| Crystal | Symmetry | System | Method | Remark | ΔE$_{f}$ [eV atom⁻¹] | measured |
|---|---|---|---|---|---|---|
| CuSc$_{2}$C$_{2}$ | C2/m | - | LAK | doubtful: it includes the strain energy of another functional's geometry | -0.18 | - |
| CdSbTe$_{2}$Cl | C2/m | - | MACE-MPA-0 (machine-learned potential) | - | -0.46 | - |
| La2PtAuGa4Al8 | I4/mmm | - | r2SCAN+rVV10 | - | -0.67 | - |
| Ag$_{3}$RhLi$_{4}$ | R-3m | - | r²SCAN | - | -0.11 | - |
| MoV$_{2}$Se$_{6}$ | P-1 | P-1 ordering | HSE06+D3(BJ) | doubtful: it includes the strain energy of another functional's geometry | -0.65 | - |
| spinel In$_{2}$NiO$_{4}$ | - | FM spin arrangement | PBEsol | - | -1.24 | - |
| Ga$_{4}$Cr$_{3}$Mn | P4/mmm | - | PET-OMat-S (machine-learned potential) | - | 0.06 | - |
| Sc3TiSn2N2 | P3m1 | - | r2SCAN+SOC | - | -1.35 | - |
| TiV4Pt3 | Cmmm | - | r²SCAN | - | -0.50 | - |
| LiCu2SbS4 | I-42m | - | PBEsol | - | -0.45 | - |
| BaSiF$_{6}$ | R-3 | - | PBEsol | - | -3.50 | BaSiF6 (R-3m): formation enthalpy = -677.42 kcal/mol |
| BiCu$_{2}$AgSe$_{4}$ | I-42m | - | PBEsol+D3(BJ) | doubtful: it includes the strain energy of another functional's geometry | -0.01 | - |
| AlHfGe | Cmcm | - | PBEsol | - | -0.50 | - |
| PtLi8 | I4/mmm | - | WC | doubtful: it includes the strain energy of another functional's geometry | -0.16 | - |
| V$_{6}$PdPtSi$_{4}$ | Pm | - | r²SCAN | - | -0.45 | - |
| Pd$_{2}$LaSrAs$_{2}$ | Imm2 | - | r²SCAN | - | -1.26 | - |
| HgZnRu$_{2}$Cr | Pmmn | - | BEEF-vdW | doubtful: it includes the strain energy of another functional's geometry | 0.25 | - |
| SnLi$_{7}$ | P-1 | - | r²SCAN | - | -0.22 | - |
| InCu$_{2}$BTe$_{4}$ | I-4 | - | PBEsol | - | 0.00 | - |
| Pd$_{2}$SrBa$_{3}$O$_{6}$ | C2 | - | PBEsol | - | -2.11 | - |
| K$_{2}$GeBr$_{6}$ | I4/m | - | r²SCAN | - | -1.34 | - |
| MnTe$_{2}$ | C2/m | - | r2SCAN+rVV10 | doubtful: it includes the strain energy of another functional's geometry | -0.40 | MnTe2 (Pa-3): formation enthalpy = -30 kcal/mol (298 K) |
| Al$_{2}$Ag$_{6}$Ni$_{3}$Ir | P3m1 | - | PBEsol | - | 0.10 | - |
| ordered Sn$_{0.5}$Ge$_{0.5}$As | I-42d | - | PBEsol | - | 0.14 | - |